DFT results

| compound | symmetry | case | theory | mean distance to the nearest neighbour [Å] | distance between the film's outermost nuclei [Å] | shortest distance between two atoms [Å] |
|---|---|---|---|---|---|---|
| FeCoPt2 | Pmmm, No. 47 | (1 1 0) face, 8.8-Å-thick slab | PBE | 2.596 | 6.643 | 2.547 |